First-principles data

Y2IrSi3 (space group Fmmm, #69) by DFT (r2SCAN) -> unscreened free-electron (Drude) plasma energy 2.57 eV, unscreened plasma energy (minimum over polarisation directions) 2.23 eV, lowest volume plasmon energy Ep 16.98 eV, solar-weighted absorptance of an optically thick sample 53 %, visible light transmittance of a 10 nm film 27 %, hyperbolic window width 0.00 eV
Mg2CuGa8 (space group P4/mmm, #123) by DFT (r2SCAN) -> unscreened free-electron (Drude) plasma energy 8.22 eV, unscreened plasma energy (minimum over polarisation directions) 7.70 eV, lowest volume plasmon energy Ep 13.89 eV, Q_LSP (−ε′/ε″) at 633 nm 1.4, solar-weighted absorptance of an optically thick sample 15 %, visible light transmittance of a 10 nm film 11 %
V2CrZn (space group P4/mmm, #123) by DFT (r2SCAN) -> unscreened free-electron (Drude) plasma energy 2.26 eV, unscreened plasma energy (minimum over polarisation directions) 1.80 eV, lowest volume plasmon energy Ep 16.51 eV, solar-weighted absorptance of an optically thick sample 39 %, visible light transmittance of a 10 nm film 13 %, hyperbolic window width 0.00 eV
Sr2Ga2Al3 (space group C2/m) by DFT (r2SCAN) -> unscreened free-electron (Drude) plasma energy 3.74 eV, unscreened plasma energy (minimum over polarisation directions) 2.93 eV, lowest volume plasmon energy Ep 11.92 eV, solar-weighted absorptance of an optically thick sample 46 %, visible light transmittance of a 10 nm film 21 %, hyperbolic window width 0.00 eV
Mg3AgGa2 (space group P4/mmm, #123) by DFT (r2SCAN) -> unscreened free-electron (Drude) plasma energy 8.55 eV, unscreened plasma energy (minimum over polarisation directions) 7.68 eV, lowest volume plasmon energy Ep 12.47 eV, Q_LSP (−ε′/ε″) at 633 nm 2.6, solar-weighted absorptance of an optically thick sample 14 %, visible light transmittance of a 10 nm film 28 %
Sc2NiRh3 (space group R-3m) by DFT (r2SCAN) -> unscreened free-electron (Drude) plasma energy 3.62 eV, lowest volume plasmon energy Ep 9.77 eV, Q_LSP (−ε′/ε″) at 633 nm 0.28, solar-weighted absorptance of an optically thick sample 33 %, visible light transmittance of a 10 nm film 15 %, hyperbolic window width 0.00 eV
NbPd3Al2 (space group P4/mmm) by DFT (r2SCAN) -> unscreened free-electron (Drude) plasma energy 6.42 eV, unscreened plasma energy (minimum over polarisation directions) 5.51 eV, lowest volume plasmon energy Ep 16.84 eV, Q_LSP (−ε′/ε″) at 633 nm 0.63, solar-weighted absorptance of an optically thick sample 35 %, visible light transmittance of a 10 nm film 42 %
Zr2AsTe (space group P63/mmc, #194) by DFT (r2SCAN) -> unscreened free-electron (Drude) plasma energy 3.87 eV, unscreened plasma energy (minimum over polarisation directions) 2.83 eV, lowest volume plasmon energy Ep 18.09 eV, solar-weighted absorptance of an optically thick sample 49 %, visible light transmittance of a 10 nm film 37 %, hyperbolic window width 0.00 eV
ThPtGa (space group P-62m, #189) by DFT (r2SCAN) -> unscreened free-electron (Drude) plasma energy 2.85 eV, unscreened plasma energy (minimum over polarisation directions) 2.40 eV, lowest volume plasmon energy Ep 14.87 eV, solar-weighted absorptance of an optically thick sample 44 %, visible light transmittance of a 10 nm film 20 %, hyperbolic window width 0.00 eV
Mn2Al (space group Cmcm) by DFT (r2SCAN) -> unscreened free-electron (Drude) plasma energy 4.43 eV, unscreened plasma energy (minimum over polarisation directions) 3.60 eV, lowest volume plasmon energy Ep 16.74 eV, solar-weighted absorptance of an optically thick sample 44 %, visible light transmittance of a 10 nm film 24 %, hyperbolic window width 0.00 eV
SrPt2Cd4 (space group P42/mnm) by DFT (r2SCAN) -> unscreened free-electron (Drude) plasma energy 5.43 eV, unscreened plasma energy (minimum over polarisation directions) 5.02 eV, lowest volume plasmon energy Ep 8.00 eV, Q_LSP (−ε′/ε″) at 633 nm 0.64, solar-weighted absorptance of an optically thick sample 36 %, visible light transmittance of a 10 nm film 35 %
Ca5Zn2Sn5 (space group Immm, #71) by DFT (r2SCAN) -> unscreened free-electron (Drude) plasma energy 3.24 eV, unscreened plasma energy (minimum over polarisation directions) 2.51 eV, lowest volume plasmon energy Ep 12.19 eV, solar-weighted absorptance of an optically thick sample 47 %, visible light transmittance of a 10 nm film 21 %, hyperbolic window width 0.00 eV